Computed values

crystal, system, theory, result
the second intermediate in the aqueous cleavage of the Si-O bond of Si(CH(CH3)2)(OH)2-OSiH3 (a cluster model of a low-k film or a silane's monolayer) by HF, "3 further explicit waters, etchant at 1 mol/L, associative path; at this point: adduct", ωB97M-V/SMD//B3LYP-D4, Si-O Wiberg bond order (bond to the leaving group) 0.31; intrinsic atomic orbital charge on the central Si 1.82 e; intrinsic atomic orbital charge on the leaving O -0.85 e; Si-F Wiberg bond order (new bond) 0.52
first intermediate in the aqueous cleavage of the Si-O bond of Si(OSiH3)2(NH2)-OSiH3 (a cluster model of silicon oxynitride) by acid hydrolysis with H3O⁺, "3 further explicit waters, etchant at 1 mol/L, associative path; at this point: adduct", ωB97M-V/SMD//B3LYP-D4, Si-O Wiberg bond order (bond to the leaving group) 0.71; intrinsic atomic orbital charge on the central Si 1.87 e; intrinsic atomic orbital charge on the leaving O -1.01 e